| Compound | Case | Theory | Remark | ¹⁷O quadrupole coupling C_Q (eQV_zz/h) [MHz] | Electric-field-gradient (EFG) asymmetry η |
|---|---|---|---|---|---|
| amorphous InGaZnO4 quenched at 3 K/ps | O atom (bonded to 2 Ga and 1 Zn; 3.61 Å from the defect) at interstitial H (charge +1; as a hydroxyl; nearest metals Ga at 2.3 Å, Zn at 2.4 Å, Zn at 2.5 Å, Ga at 2.6 Å and Zn at 3.2 Å) | r²SCAN | such values missed their lab check; a learned potential made the glass | 4.98 | 0.53 |